According to HSE06, Sn$_2$TiIn$_3$O$_6$ (C2/m) has a formation energy per atom of -1.37 eV per atom.
According to rVV10, PaRbF$_6$ (Cmme) (pressure: 5 GPa) has a calculated min. direct gap of 3.808 eV.
At the N12 level, AuIn$_3$Ag$_{12}$ (Fmm2) (remark: doubtful: it includes the strain energy of another functional's geometry) shows a formation energy per atom of -0.06 eV per atom.
According to r2SCAN, GaSb ((001) biaxial strain, ε = -1.6%) has a calculated VBM–CBM gap of 0.47 eV. Measurements on unstrained GaSb (zinc blende, F-43m) find a band gap of 0.73 eV (300 K, direct).